bare Cu(111), reaction AlMe3 → C3H8Al* + H* (by C-H scission; AlMe3 = trimethylaluminium) at a full inhibitor layer of acetic acid (bound by AcOH → C2H3O2* + ½ H2; 6.7 per nm²), less one molecule per cell,, 1.48 nm² cell by r²SCAN+rVV10 (remark: the inhibitors move aside, over an unknown barrier) -> Bader net atomic charge of the reacting Cu at the saddle point 0.17 e, Bader net atomic charge of the reacting C at the saddle point -0.86 e, Bader net atomic charge of the reacting H at the saddle point -0.11 e